r²SCAN gives an O atom (bonded to 2 In and 1 Zn; 2.98 Å from the defect) at interstitial H (charge -1; as H on metal; nearest metals In at 1.9 Å, In at 2.3 Å, Ga at 3.2 Å, In at 3.2 Å and In at 3.3 Å) in low-density amorphous InGaZnO4 (5.53 g/cm³) (remark: such values missed their lab check; a learned potential made the glass; usually not the lowest form at this charge) a C_Q (e²qQ/h) of ¹⁷O of -2.79 MHz and an asymmetry parameter of the nuclear quadrupole interaction of 0.62.